Simulation summary

## BN (F-43m), Na substituting for B, charge -2
PBEsol results
direction-independent on-site spring constant k of sodium: 22.7 eV/Å²

## reaction O2* → 2 O* on Si-terminated hexagonal MoSi2(10-11)
harmonic transition-state theory on optB88-vdW//rev-vdW-DF2 results
remark: the same calculation in rev-vdW-DF2 missed its lab check on barriers; a lower minimum than the products' lies just after the saddle; it probably has a faster way to split
log10 of the reverse rate coefficient in s⁻¹ per surface site at 300 °C, for unit coverages of the reacting species: -21.9

## single N-for-O substitution in a low-density model of amorphous InGaZnO4 at 4.75 g/cm³, at an O site originally bonded to Ga at 1.83 Å, Zn at 2.00 Å, In at 2.06 Å
DD-PBE0 results
remark: a learned potential made the glass; not checked against measurements, and a related check on crystals missed; a single hole may be bound too weakly; one site in one model
donor ionization energy (+/0): 2.10 eV
(0/−) level's depth below the conduction band minimum: 1.05 eV
(+/0) level relative to the valence band maximum: 2.13 eV
acceptor ionization energy (0/−): 3.18 eV

## Mo3Si (Pm-3n), migration of a lattice Mo atom into a neighboring V_Mo site, 2.44 Å jump with fractional vector 0, 0, 0.5
r2SCAN results
remark: not checked against measurements
forward hop barrier: 1.43 eV

## Si, interstitial C atom adjacent to a substitutional Ge dopant, charge -1, Cs symmetry, local vibrational mode: the 2nd highest of 2
r2SCAN results
¹²C→¹³C isotope shift of the harmonic frequency for the defect's C atom: -25.1 cm-1
²⁸Si→³⁰Si isotope shift of the harmonic frequency for one Si atom 1.76 Å from the defect's C: -5.8 cm-1

## hydroxylated α-Al2O3(0001), with 15.3 bridging OH per nm², O atom (in a molecule with no bond to the surface; bonded to C; accepting 2 H bonds from O) of intact adsorbed HCOOH, coverage 0.73 per nm²
r²SCAN on r²SCAN+rVV10 geometries results
initial-state Bader charge of O (no core hole): -1.23 e
Q_Bader of O (final state, incl. core-hole charge): -0.68 e
increase in the adsorbate's Bader electron population with the core hole (an overestimate of the charge transfer): 0.10

## AlCu (C2/m), randomly distributed Al vacancies, 12.0 per 100 lattice sites, or 24% of the Al sites
r²SCAN on PBEsol geometries results
remark: the lattice partly rebuilt itself on relaxing; a cell changed shape, which a film might not allow; not fully relaxed
approximate percentage of the projected density of states at E_F on Al atoms: 21 %
approximate percentage of the projected density of states at E_F on Cu atoms: 79 %

## the gas-phase dissociative ionization e⁻ + GeCl3(NCO) → GeCl3⁺ + NCO + 2 e⁻
r²SCAN-D4//ωB97X-D3(BJ) results
remark: not checked against measurements
thermodynamic energy threshold E_thr at 0 K: 12.28 eV

## non-crystalline SiO2 with 4.1 surface OH groups per square nanometer, reaction O-[C4H12NSi]* + Hf(NEtMe)4 → O-Hf(NEtMe)3* + [C4H12NSi]NEtMe (Hf(NEtMe)4 = tetrakis(ethylmethylamido)hafnium) at a full inhibitor layer of bis(dimethylamino)dimethylsilane (bound by SiMe2(NMe2)2 + H* → SiC4H12N* + C2H7N; 2.1 per nm²), 1.45 nm² cell
optB88-vdW//r²SCAN+rVV10 results
remark: not checked against measurements; one patch of a glass that a learned potential made; the separated products may be too high; the slab has a lower form
reaction energy between isolated reactants and isolated products: -0.27 eV

## gas-phase dissociative electron attachment e⁻ + BCl3(PMe3) → BCl2(PMe3)⁻ + Cl
PBE0-D3(BJ)//ωB97X-D3(BJ) results
remark: not checked against measurements
thermodynamic energy threshold E_thr at 0 K: 4.45 eV

## dissociative electron attachment to gas-phase GeF(OH)2 producing GeF(OH)⁻ and OH
PBE0-D3(BJ)//ωB97X-D3(BJ) results
remark: not checked against measurements
thermodynamic energy threshold E_thr at 0 K: 1.53 eV

## bare Ir(111), Cl atom (bonded to Al, and to Ir of the surface; one of 2 alike) of intact adsorbed AlCl3, coverage 0.98 per nm²
PBEsol ΔSCF on r²SCAN+rVV10 geometries results
remark: its lab check passed, but had no case like this
Fermi-referenced Cl 2p3/2 XPS binding energy calibrated to a single measured peak: 198.50 eV